single Mg adatom at an A step (with a square microfacet) of Ti(0001) by RPBE (remark: the same calculation in r2SCAN+rVV10 missed its lab check on barriers) → hopping barrier along the step's foot 0.139 eV, barrier for descending the step by a hop, from its upper edge 0.708 eV, barrier for descending the step by exchange, from its upper edge 0.880 eV